{"formula": "initially clean TiN(100) surface with O added to a coverage of 8.4 × 10¹⁴ cm⁻²", "case": "recoil ejection of O from the surface, kick along the outward normal to the O atom, which has 2 O-Ti bonds to the surface and is outermost, 0.71 nm² cell at 0 K, one trajectory after a recoil of 11.04 eV", "xc": "r²SCAN molecular dynamics", "surface-normal KE of O (t = 51.16 fs) [eV]": 1.65, "surface-normal KE of O (t = 62.3 fs) [eV]": 1.48}